Computed values

1. bare TiN(100), Mo(CO)6 adsorbed on a full inhibitor layer of acetic acid (bound by AcOH → C2H3O2* + ½ H2; 5.6 per nm²), less one molecule per cell,, 1.78 nm² cell: r²SCAN+rVV10 shortest O–Ti distance between the molecule and the surface (O in the molecule, Ti in the surface) 2.22 Å, vertical distance of the precursor's Mo above the undisturbed layer's highest heavy atom 0.8 Å, Bader charge of the adsorbate -0.26 e
2. bare (0001) face of ruthenium, HfCl4 adsorbed on a full inhibitor layer of acetone (bound by acetone → C3H5O* + ½ H2; 4.4 per nm²), supercell area of 1.57 nm²: transition-state theory on optB88-vdW//r²SCAN+rVV10 (remark: not checked against measurements; it binds more strongly between the inhibitors; rates may be too high at low temperature; the inhibitors move aside, over an unknown barrier; with estimated vibrations) Arrhenius activation energy of molecular desorption at 250 °C 0.75 eV, log10 of the molecular desorption rate constant in s⁻¹ at 150 °C 8.7, log10 of the molecular desorption rate constant in s⁻¹ at 250 °C 10.4, log10 of the molecular desorption rate constant in s⁻¹ at 350 °C 11.5
3. OH-terminated amorphous SiO2 (4.1 OH nm⁻²), reaction CoCp(CO)2 → Co(C5H5)(CO)* + CO (CoCp(CO)2 = dicarbonyl(cyclopentadienyl)cobalt) at a full inhibitor layer of acetic acid (bound by AcOH + OH* → C2H3O2* + H2O; 3.4 per nm²), 1.45 nm² slab cell, gas phase at 10 Pa: transition-state theory on r²SCAN+rVV10 (remark: not checked against measurements; from a constrained structure, not a true saddle; one patch of a glass that a learned potential made; the slab has a lower form; with estimated vibrations) log10 of the pre-exponential factor for the reaction from the adsorbed state in s⁻¹ at 250 °C 13.1, log10 of the first-order rate constant for reaction of the adsorbed species, in s⁻¹, at 250 °C -9.9
4. non-crystalline HfO2 with an areal fluorine density of 6.7 atoms nm⁻², reaction [C6H7N]* + HfCl4 → [C6H7N]·HfCl4 at a full inhibitor layer of aniline (bound by aniline → aniline*; 3.3 per nm²), supercell area of 1.19 nm²: optB88-vdW//r²SCAN+rVV10 (remark: not checked against measurements; one patch of a glass that a learned potential made; the slab has a lower form) final-state energy with products adsorbed, relative to reactants at infinite separation -0.46 eV, E(separated products) − E(separated reactants) 0.97 eV
5. bare (110) face of tungsten, SiH2I2 adsorbed on a full inhibitor layer of aniline (bound by aniline → C6H6N* + ½ H2; 2.7 per nm²), less one molecule per cell,, supercell area of 1.48 nm²: r²SCAN+rVV10 (remark: not checked against measurements) molecular adsorption energy, E(surface + molecule) − E(surface) − E(molecule) -3.94 eV
6. bare (110) face of copper, tricarbonyl(trimethylenemethane)ruthenium adsorbed on a full inhibitor layer of aniline (bound by aniline → C6H6N* + ½ H2; 3.7 per nm²), supercell area of 1.08 nm²: transition-state theory on optB88-vdW//r²SCAN+rVV10 (remark: not checked against measurements; with estimated vibrations) Arrhenius activation energy of molecular desorption at 250 °C 0.65 eV, log10 of the molecular desorption rate constant in s⁻¹ at 150 °C 9.8, log10 of the molecular desorption rate constant in s⁻¹ at 250 °C 11.3, log10 of the molecular desorption rate constant in s⁻¹ at 350 °C 12.3